{"formula": "IrLi3N", "sg": "Pm-3m", "xc": "SevenNet-0 (machine-learned potential)", "lowest zone-centre optic mode frequency (negative when imaginary) [cm⁻¹]": 124.6}
{"formula": "W3Nb3Al2C4", "sg": "P3m1", "xc": "SevenNet-l3i5 (machine-learned potential)", "lowest zone-centre optic mode frequency (negative when imaginary) [cm⁻¹]": -81.21}
{"formula": "ordered Si0.5Ge0.5", "sg": "P1", "case": "10 GPa", "xc": "GFN1-xTB (tight binding)", "lowest zone-centre optic mode frequency (negative when imaginary) [cm⁻¹]": 63.49}
{"formula": "cadmium telluride CdTe", "case": "uniaxially strained by -1.6% along [001]", "xc": "Stillinger-Weber (force field)", "lowest zone-centre optic mode frequency (negative when imaginary) [cm⁻¹]": 170.1}
{"formula": "ordered HgS0.5Te0.5", "sg": "P3m1", "case": "+1% (0001) biaxial strain, out-of-plane dimension fixed", "xc": "PET-OMat-S (machine-learned potential)", "lowest zone-centre optic mode frequency (negative when imaginary) [cm⁻¹]": 18.43}
{"formula": "WNbGe2Si2", "sg": "Amm2", "xc": "PET-OMat-S (machine-learned potential)", "lowest zone-centre optic mode frequency (negative when imaginary) [cm⁻¹]": 133.9}
{"formula": "sodium tin oxide Na2Sn2O3", "sg": "R-3m", "xc": "DFT-PBE", "lowest zone-centre optic mode frequency (negative when imaginary) [cm⁻¹]": -140.9, "average ε_∞": 5.352, "directionally averaged long-wavelength refractive index": 2.313}
{"formula": "rock salt ZrC", "case": "uniaxially strained by +4.5% along [001]", "xc": "PET-MAD-S 1.6 (machine-learned potential)", "lowest zone-centre optic mode frequency (negative when imaginary) [cm⁻¹]": 267.3}
{"formula": "Li6Hf2Se7", "sg": "C2/c", "xc": "SevenNet-0 (machine-learned potential)", "lowest zone-centre optic mode frequency (negative when imaginary) [cm⁻¹]": 38.66}
{"formula": "ordered MoSe0.25Te1.75", "sg": "P3m1", "xc": "rVV10", "lowest zone-centre optic mode frequency (negative when imaginary) [cm⁻¹]": 15.43}
{"formula": "cubic HfSrO3", "xc": "WC", "lowest zone-centre optic mode frequency (negative when imaginary) [cm⁻¹]": 18.26}
{"formula": "2H-InAs", "xc": "PBE+D3", "lowest zone-centre optic mode frequency (negative when imaginary) [cm⁻¹]": 36.81}
{"formula": "niobium nitride NbN", "sg": "P6_3mc", "xc": "DFT-PBEsol", "lowest zone-centre optic mode frequency (negative when imaginary) [cm⁻¹]": 96.82}
{"formula": "scandium indium gallium nitride ScIn2Ga3N6", "sg": "P31m", "xc": "MACE-MPA-0 (machine-learned potential)", "lowest zone-centre optic mode frequency (negative when imaginary) [cm⁻¹]": 100.2}
{"formula": "Ag5InPO6", "sg": "P312", "xc": "MACE-MPA-0 (machine-learned potential)", "lowest zone-centre optic mode frequency (negative when imaginary) [cm⁻¹]": 40.61}
{"formula": "ordered AlP0.5As0.25Sb0.25", "sg": "Pmm2", "case": "uniaxially strained by +2% along [010], zero transverse strain", "xc": "SevenNet-l3i5 (machine-learned potential)", "lowest zone-centre optic mode frequency (negative when imaginary) [cm⁻¹]": 78.30}
{"formula": "theta-Ga2Cu", "case": "-2.25% (001) biaxial strain", "xc": "MACE-MPA-0 (machine-learned potential)", "lowest zone-centre optic mode frequency (negative when imaginary) [cm⁻¹]": 72.05}
{"formula": "PbMgSSe", "sg": "P3m1", "xc": "MACE-MPA-0 (machine-learned potential)", "lowest zone-centre optic mode frequency (negative when imaginary) [cm⁻¹]": 35.05}
{"formula": "YIn3", "sg": "Pm-3m", "case": "at 10 GPa", "xc": "PET-OMAD-S (machine-learned potential)", "lowest zone-centre optic mode frequency (negative when imaginary) [cm⁻¹]": 115.5}
{"formula": "antifluorite K2S", "xc": "vdW-DF-cx", "lowest zone-centre optic mode frequency (negative when imaginary) [cm⁻¹]": 126.7}
{"formula": "vanadium molybdenum nitride VMoN2", "sg": "P-3m1", "case": "+1.5% (0001) biaxial strain", "xc": "CHGNet 0.3.0 (machine-learned potential)", "lowest zone-centre optic mode frequency (negative when imaginary) [cm⁻¹]": 56.36}
{"formula": "Ag-Cu-Sn compound Ag5CuSn2", "sg": "Pm", "xc": "PET-OMat-S (machine-learned potential)", "lowest zone-centre optic mode frequency (negative when imaginary) [cm⁻¹]": 50.85}
{"formula": "ruthenium silicide RuSi2", "sg": "Fm-3m", "xc": "DFT-PBE", "lowest zone-centre optic mode frequency (negative when imaginary) [cm⁻¹]": 248.2}
{"formula": "ordered Rb0.5Li0.5TaO3", "sg": "P4/mmm", "xc": "DFT-PBEsol", "lowest zone-centre optic mode frequency (negative when imaginary) [cm⁻¹]": -206.1}